WMoS4, atomically thin sheet, -1.5% biaxial strain in its plane
functional: rev-vdW-DF2
energy relative to the unstrained cell: 7.452 meV/atom
mean in-plane stress, positive in tension: -2.819 N/m

Mn3PdN (P-4m2)
functional: DFT-PBEsol
remark: doubtful: it includes the strain energy of another functional's geometry
formation energy: -0.34 eV per atom

WReS2Se2 (P-6m2)
functional: r²SCAN+rVV10
density of states within about 0.2 eV of the Fermi level: 0.373 states/eV per atom

Ga2AlBAs4 (Pm)
functional: MACE-MPA-0 (machine-learned potential)
volume: 21.1 Å³ per atom